DFT results

crystal, case, method, remark, isotropic ⁵³Cr hyperfine coupling a [MHz], axial ⁵³Cr hyperfine coupling b (A∥ = a + 2b) [MHz]
Si-I, "defect pair of substitutional C and the Cr interstitial (C(Si)–Crᵢ), charge 0, spin 2, about Cs symmetry, nucleus: Cr with 1 C at 2.08 Å and 8 Si at 2.39 to 2.95 Å, part of the defect and with the most spin", PBEsol on HSE06 geometries, "transition-metal guests' couplings missed their lab check; the orbital term is left out, and may be large", 8.13, -3.05